Calculated properties

We ran HSE06 on substitutional Pd on the Si site in 4H-carborundum (4H polytype, charge +1, spin 1/2, on the hexagonal site of Si, about C3v symmetry, nucleus: Si with 4 C at 1.86 to 1.88 Å, 1.86 Å from the atom with the most spin, mean of 3 alike) (remark: the isotropic part lacks core polarization) and found that its isotropic hyperfine interaction with the ²⁹Si nucleus is 18.5 MHz and its axial component b of the ²⁹Si hyperfine tensor (A∥ = a + 2b) is -0.17 MHz.
We ran DD-PBE0 on HSE06 geometries on a pair made of a substitutional Ge impurity and a substitutional Se impurity in diamond cubic elemental silicon (space group No. 227) (charge +1, spin 1/2, about C3v symmetry, nucleus: Si with 4 Si at 2.35 to 2.36 Å, 9.96 Å from the atom with the most spin, mean of 3 alike) (remark: probably depends on the cell's size; the isotropic part lacks core polarization) and found that its isotropic hyperfine interaction with the ²⁹Si nucleus is -12.8 MHz and its axial component b of the ²⁹Si hyperfine tensor (A∥ = a + 2b) is -0.38 MHz.
We ran r2SCAN on HSE06 geometries on a pair made of Si on the N site and substitutional Ti on the Si site in β-trisilicon tetranitride (space group No. 176) (charge +3, spin 1, on the N site with 3 Si at a mean 1.74 Å, about Cs symmetry, nucleus: Si with 4 N at 1.72 to 1.80 Å, 3.67 Å from the atom with the most spin, mean of 2 alike) (remark: the isotropic part lacks core polarization) and found that its isotropic hyperfine interaction with the ²⁹Si nucleus is -3.30 MHz and its axial component b of the ²⁹Si hyperfine tensor (A∥ = a + 2b) is -0.44 MHz.